Calculated properties

[r²SCAN+rVV10] Na2Li2CaP2 (R-3m): calculated Kane energy at the minimum direct band gap = 2.31 eV, calculated absorption onset relative to the band gap = 0.52 eV
[phonons alone in PBEsol, at 300 K] CaOsSi (calcium osmium silicide) (No. 129): electronic mean free path ℓ at room temperature = 6.5 nm